| Crystal | Space group | System | Method | Remark | Surface energy σ [J m⁻²] |
|---|---|---|---|---|---|
| FrInO2 | I-42d | (110) surface, 15.7 Å thin film | DFT-HSE06 | - | 0.67 |
| ordered InAs0.4Sb0.6 | C2/m | (110) surface, 7.8 Å thin film | HSE12s | doubtful: it includes the strain energy of another functional's geometry | 0.26 |
| ordered Cd0.75Zn0.25Se0.75Te0.25 | Cm | (010) surface, 8.6 Å thin film | PET-OMat-S (machine-learned potential) | - | 0.18 |
| monoclinic zinc molybdate | - | (001) surface, 4.9 Å thin film | DFT (LDA) | doubtful: it includes the strain energy of another functional's geometry | 0.90 |